DFT results

crystal; space group; method; result
TaV2Ga; P4/mmm; HSE06; "elastic constant C13 119.9 GPa; elastic constant C33 302.1 GPa; elastic constant C44 81.72 GPa; Poisson's ratio (Hill average) 0.313; longitudinal speed of sound in a polycrystal 5.443 km/s; transverse speed of sound in a polycrystal 2.841 km/s"
Pb2TeCl2; R-3m; optB88-vdW; "elastic constant C13 17.39 GPa; elastic constant C33 23.73 GPa; elastic constant C44 14.10 GPa; Poisson's ratio (Hill average) 0.288"
TiCo4Al3; I4/mmm; GGA-PBEsol; "elastic constant C13 170.1 GPa; elastic constant C33 242.1 GPa; elastic constant C44 135.2 GPa; largest spin moment on one atom 0.265 μB; Poisson's ratio (Hill average) 0.310; longitudinal speed of sound in a polycrystal 6.840 km/s"
ScAs3Te6; R3m; LDA; "elastic constant C13 27.59 GPa; elastic constant C33 52.03 GPa; elastic constant C44 29.47 GPa; Poisson's ratio (Hill average) 0.241"
B7NSb6; R3; GGA-PBEsol; "elastic constant C13 42.96 GPa; elastic constant C33 285.6 GPa; elastic constant C44 84.38 GPa; Poisson's ratio (Hill average) 0.188; longitudinal speed of sound in a polycrystal 6.267 km/s; transverse speed of sound in a polycrystal 3.885 km/s"
HfCuAl2; P4/mmm; GGA-PBEsol; "elastic constant C13 80.60 GPa; elastic constant C33 205.1 GPa; elastic constant C44 97.93 GPa; Drude plasma energy (mean over directions) 5.053 eV; Drude plasma energy (in the basal plane) 4.838 eV; Drude plasma energy (along c) 5.456 eV"
GaAl4As2P3; I-4m2; r²SCAN; "elastic constant C13 61.65 GPa; elastic constant C33 128.7 GPa; elastic constant C44 64.71 GPa; Poisson's ratio (Hill average) 0.252; Vickers hardness (empirical estimate) 7.602 GPa; longitudinal speed of sound in a polycrystal 6.819 km/s"
Hf2SnSSe5; P3m1; rVV10; "elastic constant C13 12.14 GPa; elastic constant C33 39.38 GPa; elastic constant C44 8.53 GPa; Poisson's ratio (Hill average) 0.257"